Calculated properties

crystal  symmetry  case  method  remark  result
Sr2In6Ga  P-3m1  -  WC  doubtful  D(E) averaged from about 0.2 eV below to about 0.2 eV above EF 0.416 states/eV per atom
MnAu3Cu  C2/c  -  HSE  -  D(E) averaged from about 0.2 eV below to about 0.2 eV above EF 0.253 states/eV per atom; degree of spin polarisation around EF -12.51 %; largest atomic spin magnetic moment 4.426 μB
Sc4RhNi2Ga  R-3m, no. 166  on the lattice of Sc4RhPd2Ga  vdW-DF3-opt2  -  D(E) averaged from about 0.2 eV below to about 0.2 eV above EF 0.669 states/eV per atom
Hf2Ti2Al3  P6/mmm, no. 191  -  WC  -  D(E) averaged from about 0.2 eV below to about 0.2 eV above EF 0.513 states/eV per atom
TaIr2Al5  I4/mmm, no. 139  on the lattice of TaCo2Al5  AM05  -  D(E) averaged from about 0.2 eV below to about 0.2 eV above EF 0.141 states/eV per atom
HoNiBi  F-43m, no. 216  -  HSE  -  D(E) averaged from about 0.2 eV below to about 0.2 eV above EF 1.629 states/eV per atom; degree of spin polarisation around EF -83.17 %; largest atomic spin magnetic moment 3.514 μB
LaRuPb  P4/nmm, no. 129  on the lattice of LaRuGe  MS0  -  D(E) averaged from about 0.2 eV below to about 0.2 eV above EF 0.894 states/eV per atom
NaIn2LaP2  P-3m1  -  GGA-PBEsol  -  D(E) averaged from about 0.2 eV below to about 0.2 eV above EF 0.664 states/eV per atom
WIrNi2  I4/mmm, no. 139  -  r²SCAN  doubtful: the average over energy may be far from the value at the Fermi level itself, and can even change the other way  D(E) averaged from about 0.2 eV below to about 0.2 eV above EF 0.776 states/eV per atom
CrCu3  Pmmn  -  TM  not the ground state  D(E) averaged from about 0.2 eV below to about 0.2 eV above EF 0.671 states/eV per atom; degree of spin polarisation around EF 25.25 %; largest atomic spin magnetic moment 3.146 μB
Mn8Sn  I4/mmm, no. 139  -  r²SCAN  -  D(E) averaged from about 0.2 eV below to about 0.2 eV above EF 1.004 states/eV per atom; Hill-averaged shear modulus GH 113.9 GPa; Young's modulus E in the Hill approximation 296.2 GPa; c11 397.4 GPa; c12 143.5 GPa; c13 199.2 GPa
Sc2BiSe  Pmmn, no. 59  -  HSE  -  D(E) averaged from about 0.2 eV below to about 0.2 eV above EF 0.344 states/eV per atom; Hill-averaged shear modulus GH 43.91 GPa; Young's modulus E in the Hill approximation 110.3 GPa; Poisson's ratio (Hill) 0.256; polycrystalline longitudinal sound velocity 4.473 km/s; vt (polycrystal) 2.561 km/s
MgYAg2  P63/mmc, no. 194  -  GGA-PBEsol  -  D(E) averaged from about 0.2 eV below to about 0.2 eV above EF 0.720 states/eV per atom
Mo2NbSe2Te4  P3m1, no. 156  -  rev-vdW-DF2  -  D(E) averaged from about 0.2 eV below to about 0.2 eV above EF 0.538 states/eV per atom
HfZrTa2NbC5  Imm2, no. 44  +1.5% biaxial strain in the (001) plane  r²SCAN  -  D(E) averaged from about 0.2 eV below to about 0.2 eV above EF 0.299 states/eV per atom; energy relative to the unstrained structure 10.17 meV atom⁻¹; ⟨σ∥⟩ (tension positive) 8.996 GPa
Hf  R-3m  -  WC  -  D(E) averaged from about 0.2 eV below to about 0.2 eV above EF 1.058 states/eV per atom; average vF 3.629 10⁵ m/s
Ti2WAl  P4/mmm  -  SCAN  -  D(E) averaged from about 0.2 eV below to about 0.2 eV above EF 0.548 states/eV per atom; average vF 4.143 10⁵ m/s
Ti2ReS3Se3  Cm, no. 8  on the lattice of Hf2ReS3Se3  HSEsol  -  D(E) averaged from about 0.2 eV below to about 0.2 eV above EF 0.113 states/eV per atom
hexagonal Sb2Te  P-3m1  -3% uniaxial strain along [11-20]  HSE06+D3(BJ)  -  D(E) averaged from about 0.2 eV below to about 0.2 eV above EF 0.084 states/eV per atom; energy relative to the unstrained structure 4.652 meV atom⁻¹; uniaxial stress (tension positive) -1.709 GPa
Ni2AgSn  Ama2  -  HSE  -  D(E) averaged from about 0.2 eV below to about 0.2 eV above EF 0.404 states/eV per atom
YLu2Au3  P4/mmm, no. 123  -  GGA-PBEsol  -  D(E) averaged from about 0.2 eV below to about 0.2 eV above EF 0.511 states/eV per atom
NbSnS2Se2  C2/m, no. 12  +4.5% shear strain between [010] and [001]  r²SCAN-L  -  D(E) averaged from about 0.2 eV below to about 0.2 eV above EF 0.445 states/eV per atom
Mg3La3Pt2Ag  P-62m  -  SCAN  -  D(E) averaged from about 0.2 eV below to about 0.2 eV above EF 0.727 states/eV per atom
MoMnGe  P-62m, no. 189  -  r²SCAN  -  D(E) averaged from about 0.2 eV below to about 0.2 eV above EF 0.921 states/eV per atom; degree of spin polarisation around EF -7.17 %; largest atomic spin magnetic moment 3.085 μB